Computed values

1. tetragonal Li4PuO5 in I4/m, No. 87: r2SCAN+U cell volume per atom 9.7 A^3/atom
2. tetragonal Ba2SrCu2 in P4/mbm, No. 127: r2SCAN meta-GGA PDOS(EF) of barium 5d orbitals per eV per atom of Ba 0.58, PDOS(EF) of strontium 4d orbitals per eV per atom of Sr 0.57, PDOS(EF) of copper 3d orbitals per eV per atom of Cu 0.035